Simulation summary

## Ca3In (space group Fm-3m, no. 225)
LDA results
DOS within ~0.2 eV of E_F: 0.701 states/eV per atom
mean carrier speed at the Fermi energy: 3.823 10⁵ m/s

## CoIr2NiSi4 (space group Pm), at 12 GPa
LDA results
DOS within ~0.2 eV of E_F: 0.403 states/eV per atom

## Sn (space group P63/mmc)
TPSS results
DOS within ~0.2 eV of E_F: 0.046 states/eV per atom

## cubic perovskite SrNbO3 (space group Pm-3m)
LDA results
DOS within ~0.2 eV of E_F: 0.229 states/eV per atom